{"compound": "Ti-Mo-Cu-Ni compound Ti3MoCuNi", "space_group": "#139", "system": "-1% biaxial strain in the (110) plane", "method": "EAM (force field)", "ΔE vs. the undeformed cell [meV per atom]": 1.282, "direction-averaged in-plane stress σip (positive for tension) [GPa]": -1.341}
{"compound": "ordered PbSe0.5Te0.5", "space_group": "#25", "system": "+0.8% uniaxial strain along [010]", "method": "PBEsol", "ΔE vs. the undeformed cell [meV per atom]": 0.733, "stress along the uniaxial loading direction (positive for tension) [GPa]": 0.931}